crystal & symmetry & method & result \\
\hline
hexagonal Fe$_3$GaGe$_2$ & P6/mmm & DFT (r2SCAN) & E(lowest collinear) − E(spin spiral) 0.0 meV per magnetic atom; spin rotation per unit length along the spiral propagation direction 0 ° per nm; deviation from collinearity of the nearest mutually rotated spins in the spin spiral 0.00 °; share of the cost of twisting the spins removed by exchange frustration 20 % \\
Ca2TaMoO6 & P21/m & r2SCAN+U & E(lowest collinear) − E(spin spiral) 0.0 meV per magnetic atom; share of the cost of twisting the spins removed by exchange frustration 5 %; deviation from collinearity of the nearest mutually rotated spins in the spin spiral 0.00 °; spin rotation per unit length along the spiral propagation direction 0 ° per nm \\
Mn2Sn3O8 & P63mc & r2SCAN+U & E(lowest collinear) − E(spin spiral) 0.0 meV per magnetic atom; spin rotation per unit length along the spiral propagation direction 0 ° per nm; deviation from collinearity of the nearest mutually rotated spins in the spin spiral 0.00 °; share of the cost of twisting the spins removed by exchange frustration 60 % \\
CaVSiO5 & P21/c & r2SCAN+U & E(lowest collinear) − E(spin spiral) 0.0 meV per magnetic atom; spin rotation per unit length along the spiral propagation direction 0 ° per nm; deviation from collinearity of the nearest mutually rotated spins in the spin spiral 0.00 °; share of the cost of twisting the spins removed by exchange frustration 60 % \\